Relaxed structures from a DFT study of a free-standing (101) film of 6 cation layers cut from tetragonal (P42/nmc) ZrO2; indexed on a 3.6 × 3.6 × 5.2 Å cell, 1×2 cell, bare, doped with 2 Al for Zr and 1 O vacancy per 91 Å² cell

They can include metastable forms, forms that only their symmetry keeps from distorting, and reference structures, such as a clean host or a free molecule. Many lattices were held, and may come from another functional. Learned potentials proposed many of the starting structures, and made any amorphous part.

A film (2 Al, 95 O and 46 Zr atoms), relaxed in r2SCAN+rVV10:
143
Lattice="7.1895 0 0 7.1895 12.6494 0 0 0 30.7" pbc="T T F"
O 6.916 0.148 7.018
O 3.367 0.183 7.045
O 7.497 6.445 7.005
O 3.783 6.525 7.08
O 5.519 3.697 7.311
O 9.135 3.678 7.325
O 8.851 10.03 7.306
O 12.443 9.997 7.329
Zr 7.335 4.647 7.925
Zr 3.745 4.657 7.929
Zr 7.049 10.979 7.911
Zr 10.625 10.988 7.923
Zr 5.582 1.414 8.026
Zr 2.007 1.452 8.032
Zr 8.812 7.708 8.025
Zr 5.176 7.79 8.049
O 3.731 2.267 8.619
O 7.313 2.257 8.59
O 7.077 8.547 8.597
O 10.64 8.617 8.62
O 5.539 5.88 8.837
O 8.848 12.206 8.843
O 9.102 5.854 8.887
O 12.452 12.195 8.862
O 3.722 4.431 9.992
O 7.29 4.424 10.011
O 7.075 10.744 9.985
O 10.666 10.772 9.998
O 1.902 1.675 10.277
O 5.5 1.665 10.286
O 5.278 7.999 10.273
O 8.892 7.98 10.306
Zr 7.291 2.548 10.877
Zr 3.707 2.553 10.89
Zr 5.364 5.682 10.89
Zr 8.949 5.695 10.94
Zr 7.09 8.875 10.868
Zr 10.673 8.897 10.878
Zr 9.026 12.034 10.894
Zr 12.619 12.024 10.914
O 3.628 0.244 11.494
O 7.23 0.228 11.493
O 10.766 6.535 11.524
O 7.142 6.561 11.494
O 5.463 3.803 11.773
O 9.081 3.796 11.779
O 8.904 10.143 11.76
O 12.497 10.13 11.766
O 10.672 8.689 12.949
O 3.702 2.36 12.977
O 7.261 2.36 12.95
O 7.118 8.699 12.956
O 5.378 5.905 13.279
O 8.943 5.956 13.261
O 9.017 12.264 13.253
O 12.618 12.28 13.262
Zr 7.15 6.824 13.835
Zr 10.773 6.804 13.831
Zr 8.997 9.989 13.832
Zr 12.58 9.979 13.848
Zr 3.612 0.478 13.862
Zr 7.237 0.493 13.857
Zr 5.391 3.648 13.857
Zr 8.995 3.612 13.862
O 3.581 4.511 14.437
O 7.187 10.83 14.444
O 10.784 10.842 14.417
O 7.219 4.439 14.501
O 5.489 1.733 14.737
O 1.867 1.772 14.734
O 5.286 8.105 14.696
O 8.921 8.086 14.728
O 0.204 0.306 15.945
O 3.566 0.327 15.934
O 6.972 6.596 15.866
O 10.801 6.63 15.934
O 5.36 3.91 16.171
O 12.573 10.206 16.181
O 8.997 10.264 16.218
O 9.032 3.837 16.265
Zr 5.468 1.62 16.769
Zr 7.195 4.718 16.798
Zr 3.589 4.754 16.8
Zr 5.361 7.869 16.79
Zr 8.98 7.997 16.754
Zr 7.155 11.061 16.775
Zr 10.801 11.102 16.848
Zr 1.85 1.567 16.89
O 7.189 2.513 17.349
O 7.171 8.748 17.329
O 10.736 8.77 17.401
O 3.723 2.419 17.475
O 8.828 6.072 17.503
O 12.686 12.429 17.577
O 5.374 5.938 17.76
O 9.145 12.353 17.915
O 6.997 10.812 18.808
O 11.235 10.83 18.801
O 3.302 4.607 18.897
O 7.297 4.505 19.021
O 1.773 2.15 19.067
O 5.365 8.143 19.088
O 8.917 8.164 19.165
O 5.639 1.832 19.287
Al 7.286 2.695 19.476
Zr 8.873 6.003 19.545
Zr 3.714 2.648 19.663
Zr 7.092 9.015 19.729
Zr 12.773 12.141 19.66
Al 9.14 12.346 19.711
Zr 5.322 5.874 19.811
Zr 10.782 9.079 19.799
O 3.571 0.432 20.216
O 10.713 6.839 20.244
O 0.336 0.218 20.284
O 7.08 6.799 20.448
O 9.248 10.651 20.413
O 5.088 4.024 20.647
O 12.597 10.109 20.745
O 7.492 2.724 21.319
O 9.061 5.376 21.475
O 3.195 2.581 21.718
O 7.561 8.988 21.773
O 12.737 12.478 21.764
O 10.442 8.797 21.897
O 5.171 6.144 22.082
Zr 7.301 0.887 22.335
O 9.138 12.569 22.262
Zr 3.837 0.653 22.379
Zr 10.38 6.683 22.405
Zr 9.112 10.465 22.421
Zr 5.183 3.93 22.666
Zr 7.009 7.068 22.674
Zr 8.759 3.697 22.793
Zr 12.812 10.177 22.753
O 5.36 1.939 23.171
O 11.011 11.162 23.199
O 6.993 4.763 23.255
O 7.3 11.159 23.267
O 3.429 4.676 23.429
O 8.802 7.149 23.536
O 5.755 8.348 23.561
O 8.332 2.025 23.695

A film (2 Al, 95 O and 46 Zr atoms), relaxed in r2SCAN+rVV10:
143
Lattice="7.1895 0 0 7.1895 12.6494 0 0 0 30.9" pbc="T T F"
O 3.326 0.163 7.025
O 7.499 6.494 7.026
O 7.009 0.213 7.077
O 3.823 6.541 7.077
O 5.54 3.713 7.329
O 9.15 3.72 7.324
O 8.866 10.038 7.33
O 12.476 10.032 7.334
Zr 3.756 4.682 7.929
Zr 7.363 4.682 7.939
Zr 7.072 11.007 7.932
Zr 10.655 11.007 7.942
Zr 1.999 1.432 8.034
Zr 8.822 7.76 8.036
Zr 5.62 1.479 8.054
Zr 5.204 7.804 8.057
O 3.733 2.259 8.609
O 7.343 2.317 8.618
O 7.091 8.581 8.621
O 10.671 8.637 8.631
O 5.557 5.91 8.854
O 9.126 5.885 8.886
O 8.891 12.207 8.886
O 12.46 12.235 8.851
O 3.748 4.447 9.992
O 7.302 4.466 10.025
O 7.076 10.771 9.995
O 10.722 10.791 10.027
O 1.911 1.695 10.296
O 5.52 1.702 10.288
O 5.305 8.02 10.3
O 8.913 8.012 10.309
Zr 3.712 2.575 10.888
Zr 7.314 2.586 10.895
Zr 5.388 5.716 10.907
Zr 8.969 5.73 10.932
Zr 7.111 8.902 10.893
Zr 10.699 8.913 10.898
Zr 12.626 12.037 10.908
Zr 9.045 12.056 10.936
O 7.237 0.248 11.505
O 3.647 0.274 11.504
O 7.178 6.585 11.524
O 10.776 6.566 11.518
O 5.479 3.829 11.79
O 9.092 3.836 11.776
O 8.928 10.161 11.771
O 12.538 10.153 11.799
O 3.675 2.394 12.972
O 7.299 2.391 12.968
O 7.163 8.712 12.975
O 10.719 8.714 12.977
O 8.986 5.947 13.296
O 5.395 5.979 13.277
O 9.031 12.292 13.277
O 12.615 12.323 13.257
Zr 3.647 0.517 13.865
Zr 7.215 0.51 13.85
Zr 5.42 3.674 13.859
Zr 9.026 3.682 13.86
Zr 7.18 6.842 13.872
Zr 10.794 6.838 13.852
Zr 8.983 9.994 13.861
Zr 12.59 9.998 13.878
O 7.182 10.866 14.428
O 10.791 10.854 14.447
O 3.643 4.515 14.476
O 7.214 4.51 14.469
O 1.882 1.76 14.728
O 8.944 8.078 14.736
O 5.472 1.84 14.763
O 5.378 8.152 14.763
O 3.792 0.332 15.944
O 7.159 0.344 15.925
O 10.848 6.655 15.913
O 7.108 6.637 15.96
O 8.965 10.258 16.14
O 9.039 3.946 16.188
O 5.436 3.944 16.319
O 12.568 10.307 16.279
Zr 1.845 1.609 16.746
Zr 3.654 4.829 16.845
Zr 7.264 4.765 16.816
Zr 8.919 7.941 16.775
Zr 7.19 11.121 16.843
Zr 10.725 11.089 16.805
Zr 5.454 1.627 16.864
Zr 5.345 7.969 16.883
O 3.576 2.494 17.407
O 7.311 2.463 17.397
O 7.194 8.807 17.365
O 10.664 8.8 17.366
O 9.033 6.054 17.641
O 9.078 12.407 17.563
O 5.283 6.147 17.878
O 12.739 12.471 17.95
O 7.582 10.872 18.821
O 7.35 4.584 18.883
O 10.61 10.905 18.876
O 3.637 4.673 19.022
O 5.305 8.662 19.007
O 5.456 2.365 19.071
O 1.842 1.665 19.217
O 8.899 8.057 19.258
Zr 3.554 2.68 19.642
Zr 7.312 2.689 19.733
Al 5.097 5.907 19.66
Zr 8.859 5.878 19.696
Zr 9.095 12.109 19.675
Al 12.697 12.383 19.734
Zr 10.658 9.033 19.751
Zr 7.112 9.08 19.804
O 6.792 6.833 20.076
O 3.968 0.473 20.304
O 7.084 0.455 20.324
O 10.869 6.856 20.395
O 12.834 10.784 20.553
O 8.963 3.858 20.655
O 8.972 10.176 20.758
O 5.496 5.084 21.226
O 3.937 2.715 21.618
O 6.894 2.627 21.81
O 8.702 6.166 21.818
O 11.103 9.058 21.811
O 9.19 12.562 21.768
O 6.791 8.768 21.879
Zr 6.697 6.632 22.166
Zr 7.464 0.671 22.437
Zr 12.718 10.486 22.48
O 12.75 12.62 22.484
Zr 3.757 0.875 22.581
Zr 10.518 7.053 22.574
Zr 8.761 3.885 22.68
Zr 9.244 10.17 22.758
Zr 5.161 3.812 22.922
O 3.318 4.844 23.244
O 7.453 11.144 23.204
O 1.774 1.943 23.32
O 10.88 11.219 23.328
O 7.049 4.771 23.381
O 5.136 6.958 23.352
O 9.302 8.321 23.523
O 4.782 2.134 23.875

A film (2 Al, 95 O and 46 Zr atoms), relaxed in r2SCAN+rVV10:
143
Lattice="7.1895 0 0 7.1895 12.6494 0 0 0 30.8" pbc="T T F"
O 6.826 0.18 7.018
O 4.026 6.267 7.139
O 12.366 10.403 7.347
O 3.51 0.408 7.382
O 5.567 3.6 7.444
O 7.197 6.524 7.396
O 8.864 10.045 7.449
O 9.058 3.612 7.603
Zr 5.548 1.391 7.931
Zr 10.594 11.055 7.973
Zr 6.963 11.051 8.141
Zr 7.251 4.561 8.179
Zr 5.335 7.425 8.184
Zr 8.706 7.889 8.208
Zr 3.674 4.638 8.253
Zr 2.025 1.566 8.413
O 10.724 8.527 8.629
O 6.918 8.793 8.584
O 7.208 2.131 8.9
O 3.796 2.468 8.962
O 9.19 5.964 8.991
O 8.755 12.234 8.998
O 12.708 12.351 9.136
O 5.468 5.649 9.166
O 10.719 10.821 10
O 7.493 4.336 10.164
O 8.802 8.206 10.247
O 5.271 7.911 10.347
O 3.572 4.622 10.416
O 7.106 10.697 10.351
O 1.948 1.651 10.526
Zr 10.686 8.92 10.732
O 5.395 1.593 10.887
Zr 7.233 2.491 11.116
Zr 6.991 8.788 11.129
Zr 8.994 11.938 11.083
Zr 3.693 2.667 11.17
Zr 8.922 5.633 11.163
Zr 12.624 12.065 11.152
Zr 5.248 5.819 11.309
O 7.143 6.641 11.348
O 7.284 0.242 11.691
O 3.563 0.027 11.772
O 10.661 6.897 11.885
O 9.019 3.771 12.033
O 5.492 3.885 11.953
O 12.312 9.913 11.982
O 9.223 9.98 12.015
O 3.683 2.297 13.192
O 7.202 2.376 13.189
O 7.136 8.59 13.233
O 8.676 5.99 13.404
O 5.581 6.098 13.407
O 12.642 12.223 13.404
O 8.945 12.2 13.463
Al 7.163 6.848 13.917
Zr 3.592 0.402 13.988
Zr 7.204 0.512 14.068
Zr 5.385 3.585 14.101
Zr 8.94 3.624 14.121
O 3.581 4.628 14.14
Zr 10.709 6.665 14.127
Zr 8.905 10.021 14.067
Zr 12.619 9.994 14.063
O 10.775 10.737 14.471
O 7.163 10.858 14.645
O 7.156 4.297 14.833
O 4.87 8.186 14.773
O 9.356 8.162 14.758
O 1.818 1.703 14.894
O 5.449 1.703 14.922
O 7.123 6.846 15.71
O 3.657 0.203 16.029
O 7.229 0.305 16.135
O 10.704 6.393 16.202
O 5.091 3.972 16.29
O 9.228 3.95 16.312
O 8.956 10.219 16.316
O 12.584 10.216 16.324
Zr 5.362 7.908 16.842
Zr 8.939 7.897 16.848
Al 3.561 4.716 16.91
Zr 7.125 4.826 16.87
Zr 5.402 1.539 16.99
Zr 1.781 1.579 16.979
Zr 10.766 11.023 16.972
Zr 7.176 11.067 17.012
O 7.179 2.601 17.356
O 10.74 8.764 17.437
O 7.152 8.79 17.483
O 3.603 2.212 17.647
O 5.65 6.115 17.757
O 8.57 6.117 17.755
O 9.044 12.314 17.832
O 12.635 12.306 17.866
O 3.533 4.661 18.721
O 7.108 4.559 19.038
O 10.826 10.879 19.024
O 7.263 10.894 19.051
O 1.725 1.83 19.238
O 8.956 8.15 19.232
O 5.321 8.174 19.224
O 5.474 1.832 19.266
Zr 3.591 2.766 19.734
Zr 8.841 5.849 19.788
Zr 5.308 5.859 19.792
Zr 7.194 2.721 19.871
Zr 7.133 8.979 19.853
Zr 10.733 8.98 19.884
Zr 9.088 12.118 19.916
Zr 12.637 12.159 19.963
O 3.656 0.448 20.429
O 10.672 6.674 20.436
O 7.072 6.758 20.43
O 7.284 0.339 20.564
O 5.19 4.003 20.691
O 8.984 3.952 20.678
O 9.106 10.235 20.788
O 12.646 10.286 20.798
O 3.497 2.566 21.833
O 7.04 2.554 21.909
O 7.28 8.842 21.886
O 10.918 8.773 21.923
O 8.817 6.061 22.06
O 5.275 6.135 22.159
O 9.149 12.376 22.167
O 12.628 12.517 22.217
Zr 7.397 0.557 22.7
Zr 3.705 0.805 22.741
Zr 10.538 6.861 22.674
Zr 7.011 6.985 22.747
Zr 5.251 3.786 22.793
Zr 8.837 3.756 22.759
Zr 9.135 10.01 22.853
Zr 12.686 10.031 22.884
O 3.425 4.731 23.409
O 7.077 4.701 23.432
O 7.309 11.051 23.422
O 10.889 10.864 23.526
O 1.663 1.852 23.602
O 9.125 8.105 23.657
O 5.049 2.031 23.765
O 5.711 8.235 23.782

A film (2 Al, 95 O and 46 Zr atoms), relaxed in r2SCAN+rVV10:
143
Lattice="7.1895 0 0 7.1895 12.6494 0 0 0 30.6" pbc="T T F"
O 6.781 0.18 7.015
O 3.996 6.315 6.99
O 7.183 6.569 7.213
O 12.391 10.25 7.217
O 3.492 0.341 7.262
O 8.855 10.033 7.329
O 5.523 3.643 7.38
O 9.044 3.656 7.399
Zr 10.643 11.008 7.844
Zr 7.263 4.598 8.014
Zr 5.313 7.482 8.032
Zr 6.983 11.044 7.999
Zr 5.5 1.386 8.071
Zr 3.683 4.644 8.053
Zr 8.696 7.871 8.076
Zr 1.982 1.531 8.205
O 10.698 8.52 8.521
O 6.949 8.757 8.571
O 7.255 2.199 8.713
O 3.699 2.464 8.754
O 9.136 5.949 8.832
O 8.709 12.243 8.868
O 5.46 5.714 9.008
O 12.589 12.168 9.002
O 10.606 10.783 9.873
O 7.454 4.366 10.017
O 3.569 4.608 10.218
O 5.253 7.919 10.236
O 8.816 8.108 10.164
O 7.15 10.701 10.247
O 1.925 1.638 10.367
O 5.406 1.632 10.411
Zr 10.662 8.902 10.617
Zr 7.243 2.513 10.933
Zr 8.98 11.945 10.935
Zr 3.676 2.658 10.975
Zr 8.912 5.655 10.987
Zr 6.997 8.771 10.964
Zr 12.626 12.005 11.029
Zr 5.242 5.795 11.135
O 7.121 6.621 11.254
O 7.223 0.274 11.522
O 3.592 0.062 11.575
O 10.663 6.85 11.748
O 5.464 3.845 11.774
O 12.308 9.946 11.827
O 9.026 3.773 11.854
O 9.218 9.959 11.889
O 3.716 2.281 12.987
O 7.188 2.387 13.005
O 7.109 8.582 13.092
O 5.563 6.04 13.273
O 8.666 5.969 13.268
O 8.936 12.216 13.255
O 12.63 12.221 13.26
Zr 3.579 0.406 13.818
Al 7.14 6.83 13.752
Zr 7.195 0.524 13.899
Zr 5.369 3.593 13.929
Zr 8.912 3.639 13.947
Zr 8.896 10.006 13.917
Zr 12.616 9.988 13.92
O 3.559 4.602 13.999
Zr 10.698 6.644 13.976
O 10.762 10.741 14.31
O 7.163 10.87 14.479
O 4.854 8.176 14.61
O 9.348 8.153 14.602
O 1.82 1.709 14.708
O 7.141 4.28 14.683
O 5.448 1.708 14.756
O 7.106 6.835 15.55
O 3.646 0.21 15.857
O 7.233 0.314 15.963
O 10.691 6.38 16.049
O 5.08 3.961 16.138
O 9.211 3.935 16.159
O 8.948 10.216 16.16
O 12.579 10.217 16.153
Zr 7.11 4.82 16.715
Zr 5.355 7.898 16.682
Zr 8.93 7.89 16.691
Zr 5.391 1.549 16.82
Zr 1.772 1.589 16.805
Al 3.547 4.701 16.751
Zr 10.757 11.027 16.801
Zr 7.171 11.076 16.844
O 7.169 2.598 17.2
O 7.141 8.788 17.317
O 10.734 8.762 17.27
O 3.594 2.209 17.486
O 5.638 6.109 17.6
O 8.557 6.111 17.596
O 9.038 12.318 17.661
O 12.631 12.31 17.691
O 3.519 4.655 18.563
O 7.094 4.554 18.882
O 7.256 10.896 18.88
O 10.823 10.882 18.851
O 1.716 1.827 19.072
O 5.463 1.828 19.106
O 5.313 8.171 19.059
O 8.948 8.15 19.062
Zr 3.581 2.76 19.577
Zr 8.833 5.841 19.627
Zr 5.298 5.853 19.634
Zr 7.186 2.714 19.709
Zr 7.124 8.979 19.682
Zr 10.725 8.982 19.712
Zr 9.077 12.122 19.745
Zr 12.628 12.161 19.79
O 3.647 0.444 20.263
O 10.661 6.673 20.271
O 7.064 6.758 20.265
O 7.275 0.339 20.396
O 8.973 3.947 20.519
O 5.176 3.998 20.533
O 9.101 10.238 20.617
O 12.64 10.286 20.626
O 7.03 2.549 21.747
O 3.484 2.557 21.675
O 7.275 8.844 21.716
O 10.91 8.774 21.753
O 8.808 6.059 21.898
O 5.267 6.135 21.989
O 9.137 12.377 21.998
O 12.622 12.514 22.045
Zr 7.387 0.556 22.537
Zr 10.53 6.863 22.506
Zr 3.699 0.791 22.577
Zr 5.239 3.778 22.634
Zr 8.827 3.75 22.601
Zr 7.002 6.985 22.575
Zr 9.126 10.011 22.682
Zr 12.679 10.032 22.71
O 3.417 4.729 23.244
O 7.065 4.697 23.268
O 10.881 10.874 23.349
O 7.3 11.05 23.256
O 1.648 1.849 23.444
O 9.12 8.109 23.488
O 5.042 2.02 23.602
O 5.701 8.237 23.61

A film (2 Al, 95 O and 46 Zr atoms), relaxed in r2SCAN+rVV10:
143
Lattice="7.1895 0 0 7.1895 12.6494 0 0 0 30.6" pbc="T T F"
O 3.219 0.18 7.014
O 7.625 6.319 6.989
O 10.812 6.571 7.211
O 8.832 10.249 7.216
O 7.123 0.344 7.262
O 12.485 10.036 7.328
O 9.152 3.647 7.379
O 5.484 3.659 7.397
Zr 7.086 11.01 7.842
Zr 3.704 4.6 8.012
Zr 8.943 7.486 8.029
Zr 10.614 11.045 7.999
Zr 1.939 1.387 8.071
Zr 7.314 4.647 8.05
Zr 5.137 7.873 8.074
Zr 5.612 1.535 8.205
O 7.138 8.523 8.519
O 10.579 8.759 8.57
O 3.695 2.202 8.71
O 7.328 2.467 8.753
O 5.575 5.951 8.83
O 12.337 12.246 8.866
O 9.09 5.718 9.006
O 9.026 12.168 9.001
O 7.043 10.785 9.871
O 3.893 4.368 10.015
O 7.198 4.611 10.216
O 8.882 7.921 10.234
O 5.256 8.109 10.163
O 10.779 10.703 10.246
O 1.845 1.634 10.408
O 5.554 1.641 10.367
Zr 7.101 8.904 10.617
Zr 3.682 2.515 10.931
Zr 12.609 11.948 10.932
Zr 7.305 2.661 10.973
Zr 5.35 5.657 10.985
Zr 10.625 8.773 10.962
Zr 9.064 12.007 11.028
Zr 8.869 5.799 11.134
O 10.749 6.623 11.253
O 3.661 0.276 11.521
O 7.22 0.066 11.573
O 7.102 6.853 11.747
O 9.091 3.848 11.772
O 8.747 9.949 11.826
O 5.467 3.776 11.852
O 12.847 9.961 11.888
O 7.345 2.283 12.986
O 3.627 2.391 13.002
O 10.737 8.584 13.09
O 5.104 5.97 13.267
O 9.191 6.043 13.272
O 9.068 12.224 13.259
O 12.565 12.218 13.253
Zr 7.207 0.409 13.816
Al 10.768 6.833 13.751
Zr 3.634 0.527 13.897
Zr 5.35 3.643 13.945
Zr 8.997 3.596 13.927
Zr 9.054 9.992 13.919
Zr 12.523 10.008 13.916
O 7.188 4.604 13.997
Zr 7.136 6.646 13.975
O 7.2 10.743 14.31
O 10.791 10.874 14.477
O 5.787 8.155 14.601
O 8.482 8.179 14.607
O 5.447 1.712 14.706
O 3.58 4.282 14.683
O 1.888 1.711 14.754
O 10.734 6.838 15.548
O 7.274 0.214 15.855
O 3.671 0.316 15.961
O 7.133 6.382 16.048
O 8.709 3.962 16.138
O 5.651 3.938 16.158
O 9.019 10.22 16.151
O 12.575 10.218 16.158
Zr 3.55 4.822 16.715
Zr 5.371 7.894 16.69
Zr 8.985 7.899 16.679
Zr 1.831 1.553 16.818
Zr 5.402 1.592 16.803
Al 7.176 4.704 16.751
Zr 7.196 11.03 16.798
Zr 10.799 11.079 16.843
O 3.609 2.6 17.198
O 7.175 8.765 17.267
O 10.77 8.79 17.317
O 7.222 2.211 17.486
O 4.997 6.114 17.594
O 9.268 6.111 17.599
O 9.069 12.312 17.69
O 12.667 12.32 17.658
O 7.147 4.659 18.562
O 7.26 10.884 18.848
O 3.535 4.557 18.882
O 10.885 10.899 18.879
O 1.904 1.832 19.103
O 5.346 1.826 19.071
O 5.392 8.154 19.06
O 8.942 8.172 19.058
Zr 7.21 2.763 19.577
Zr 5.278 5.842 19.625
Zr 8.933 5.857 19.635
Zr 3.627 2.715 19.707
Zr 7.168 8.986 19.714
Zr 10.755 8.98 19.676
Zr 12.709 12.126 19.742
Zr 9.07 12.163 19.789
O 7.278 0.447 20.262
O 7.104 6.676 20.272
O 10.698 6.761 20.262
O 3.715 0.341 20.394
O 5.417 3.947 20.515
O 8.805 4.001 20.533
O 12.732 10.241 20.616
O 9.076 10.288 20.621
O 3.472 2.552 21.744
O 7.115 2.558 21.675
O 10.9 8.849 21.711
O 7.351 8.777 21.755
O 5.25 6.055 21.895
O 8.901 6.141 21.99
O 12.768 12.381 21.996
O 9.062 12.513 22.044
Zr 3.828 0.559 22.535
Zr 6.972 6.861 22.502
Zr 7.331 0.792 22.576
Zr 5.269 3.751 22.598
Zr 8.873 3.78 22.633
Zr 10.639 6.994 22.576
Zr 9.12 10.034 22.708
Zr 12.757 10.015 22.678
O 7.05 4.731 23.243
O 3.507 4.697 23.266
O 7.321 10.876 23.349
O 10.932 11.052 23.252
O 5.277 1.852 23.444
O 5.552 8.107 23.479
O 1.488 2.021 23.598
O 9.338 8.244 23.611

A film (2 Al, 95 O and 46 Zr atoms), relaxed in r2SCAN+rVV10:
143
Lattice="7.1895 0 0 7.1895 12.6494 0 0 0 30.6" pbc="T T F"
O 3.131 0.081 7.02
O 7.564 6.397 6.993
O 10.791 6.613 7.177
O 7.09 0.277 7.265
O 12.447 10.022 7.342
O 8.781 10.09 7.309
O 5.46 3.693 7.372
O 9.109 3.698 7.351
Zr 7.052 10.963 7.894
Zr 3.676 4.648 7.951
Zr 7.312 4.666 7.993
Zr 8.863 7.604 8.029
Zr 1.886 1.326 8.08
Zr 5.09 7.872 8.087
Zr 10.61 11.004 8.053
Zr 5.573 1.502 8.187
O 3.66 2.168 8.635
O 7.056 8.533 8.599
O 10.565 8.748 8.626
O 7.291 2.434 8.701
O 5.52 5.963 8.815
O 12.28 12.247 8.884
O 9.063 5.785 8.973
O 8.953 12.099 9.02
O 6.915 10.768 9.931
O 3.864 4.35 9.953
O 7.176 4.597 10.142
O 5.209 8.066 10.239
O 1.83 1.659 10.331
O 5.511 1.664 10.35
O 8.821 7.951 10.271
O 10.788 10.687 10.289
Zr 7.028 8.912 10.716
Zr 3.648 2.52 10.867
Zr 7.273 2.647 10.926
Zr 5.3 5.692 10.903
Zr 10.586 8.755 11.023
Zr 12.582 11.921 11.016
Zr 9.042 11.979 11.044
Zr 8.805 5.809 11.065
O 10.687 6.555 11.26
O 7.254 0.126 11.544
O 3.597 0.283 11.505
O 9.05 3.856 11.733
O 7.048 6.829 11.723
O 5.469 3.837 11.827
O 8.69 10 11.833
O 12.798 9.961 12.069
O 7.305 2.346 12.958
O 3.621 2.408 12.95
O 10.468 8.449 13.033
O 12.598 12.412 13.136
O 5.083 6.009 13.285
O 9.055 5.999 13.277
O 9.08 12.176 13.327
Al 10.666 6.771 13.729
Zr 7.221 0.436 13.816
Zr 3.661 0.527 13.832
Zr 8.962 3.626 13.839
Zr 5.296 3.669 13.873
Zr 7.027 6.736 13.919
Zr 9.131 10.009 13.915
Al 12.687 10.045 13.904
O 7.135 4.611 14.292
O 11.039 10.725 14.339
O 7.094 10.796 14.343
O 5.689 8.342 14.506
O 3.535 4.363 14.56
O 8.413 8.221 14.621
O 1.851 1.742 14.706
O 5.437 1.777 14.712
O 10.678 6.808 15.551
O 3.651 0.295 15.872
O 7.244 0.304 15.885
O 6.95 6.599 15.968
O 8.9 3.894 16.132
O 9.038 10.314 16.06
O 5.385 3.954 16.178
O 12.581 10.197 16.322
Zr 8.929 7.941 16.646
Zr 5.363 8.031 16.608
Zr 3.544 4.912 16.655
Zr 7.19 11.072 16.743
Zr 1.788 1.59 16.778
Zr 5.385 1.595 16.783
Zr 7.176 4.716 16.757
Zr 10.829 11.103 16.791
O 3.594 2.468 17.317
O 7.201 8.822 17.283
O 10.686 8.791 17.296
O 7.179 2.467 17.353
O 8.983 6.078 17.522
O 5.037 6.161 17.602
O 12.624 12.378 17.649
O 9.065 12.366 17.656
O 3.413 4.609 18.805
O 7.087 4.684 18.776
O 7.236 10.945 18.816
O 10.867 10.926 18.857
O 5.353 8.261 19.048
O 5.403 1.849 19.089
O 1.783 1.902 19.093
O 8.901 8.134 19.081
Zr 3.609 2.735 19.605
Zr 5.237 5.888 19.645
Zr 10.698 9 19.632
Zr 7.174 2.758 19.717
Zr 8.872 5.908 19.678
Zr 7.139 9.063 19.712
Zr 9.066 12.165 19.721
Zr 12.646 12.198 19.745
O 3.649 0.445 20.29
O 7.28 0.433 20.325
O 7.023 6.758 20.291
O 10.674 6.781 20.258
O 5.298 3.996 20.508
O 8.749 4.041 20.612
O 9.039 10.279 20.552
O 12.735 10.351 20.651
O 3.455 2.62 21.66
O 10.868 8.896 21.683
O 6.977 2.535 21.77
O 7.327 8.849 21.77
O 8.849 6.25 21.936
O 5.206 6.095 21.95
O 9.104 12.41 21.972
O 12.652 12.581 22.002
Zr 7.38 0.611 22.524
Zr 6.931 6.938 22.506
Zr 3.71 0.772 22.56
Zr 5.194 3.797 22.615
Zr 10.585 7.043 22.577
Zr 8.819 3.786 22.653
Zr 9.13 10.086 22.653
Zr 12.684 10.085 22.69
O 7.045 4.766 23.244
O 3.393 4.755 23.26
O 10.91 11.03 23.282
O 7.279 11.076 23.261
O 1.631 1.885 23.453
O 5.521 8.192 23.486
O 4.978 2.04 23.596
O 9.311 8.306 23.607
